Within PBE+D4, the calcium lithium oxide CaLiO2 in P4/mmm is found to have a formation energy from the elements of -2.02 eV/atom.

Within BLYP, the lithium gold antimonide LiAuSb in P4/nmm is found to have a formation energy from the elements of -0.29 eV/atom.

In3Sn intermetallic in I4/mmm was studied in PET-OMat-S (machine-learned potential), where its formation energy from the elements equals -0.01 eV/atom.

Mo2SSeTe2 in P-6m2 (P-6m2-ordered, unlike-pair fraction 0%) was studied in PET-OMat-S (machine-learned potential) (remark: doubtful: it includes the strain energy of another functional's geometry), where its formation energy from the elements equals -0.47 eV/atom.

Within SevenNet-0 (machine-learned potential), Li2HgSiTe4 in I-42m is found to have a formation energy from the elements of -0.46 eV/atom.

Within GGA-PBEsol, the magnesium tin oxide MgSnO3 in R-3 (R-3-ordered, unlike-pair fraction 38%) is found to have a formation energy from the elements of -2.15 eV/atom.

Within GGA-PBE, CdHg4STe4 in Imm2 is found to have a formation energy from the elements of -0.25 eV/atom.

the lead titanium niobium oxide Pb2TiNbO6 in P4/mmm was studied in MACE-MPA-0 (machine-learned potential), where its formation energy from the elements equals -2.26 eV/atom.

the platinum cobalt oxide PtCoO2 in R-3m was studied in GGA-PBEsol, where its formation energy from the elements equals -0.94 eV/atom.

Within PET-MAD-S 1.6 (machine-learned potential), the calcium zinc nitride CaZn2N2 in P-3m1 is found to have a formation energy from the elements of -0.58 eV/atom.

Within PET-OMat-S (machine-learned potential), the rubidium zirconium bromide RbZrBr3 in P6_3/mmc is found to have a formation energy from the elements of -1.51 eV/atom.

Within PET-OMAD-S (machine-learned potential), GePSe3 in P2_1/c is found to have a formation energy from the elements of -0.14 eV/atom.

Within r²SCAN, Ga4PSb3 in Pmm2 is found to have a formation energy from the elements of -0.26 eV/atom.

the silver copper chloride AgCuCl2 in P-4m2 was studied in PET-MAD-S 1.6+D3(BJ) (machine-learned potential), where its formation energy from the elements equals -0.45 eV/atom.

Within rev-vdW-DF2, Sn2PtS4Se2 in P-3m1 is found to have a formation energy from the elements of -0.42 eV/atom.

Within revPBE+D3(BJ), Ga3Al4P7 in R3m (R3m order with 14% unlike pairs) (remark: doubtful: it includes the strain energy of another functional's geometry) is found to have a formation energy from the elements of -0.49 eV/atom.

Within GGA-PBE, CoRuGeSi in Pmn2_1 (remark: doubtful: it includes the strain energy of another functional's geometry) is found to have a formation energy from the elements of -0.28 eV/atom.

Within GGA-PBE, In2Ga2SeTe3 in Fmm2 is found to have a formation energy from the elements of -0.25 eV/atom.

Ta3WSi4C8 in I-4m2 was studied in GGA-PBEsol, where its formation energy from the elements equals 0.27 eV/atom.

Within PET-OMAD-S (machine-learned potential), In7P5As2 in C2 (C2-ordered, unlike-pair fraction 43%) is found to have a formation energy from the elements of -0.20 eV/atom.

Within PBE+D3(BJ), the lead titanium nitride PbTiN2 in P3m1 is found to have a formation energy from the elements of -0.46 eV/atom.

Within GGA-PBE, ScGe2TaO6 in Fm-3m is found to have a formation energy from the elements of -1.98 eV/atom.

Within MACE-MPA-0 (machine-learned potential), Li4ZnGeO4 in C2/m is found to have a formation energy from the elements of -1.55 eV/atom.

Within r²SCAN, B2 CuZr is found to have a formation energy from the elements of -0.13 eV/atom.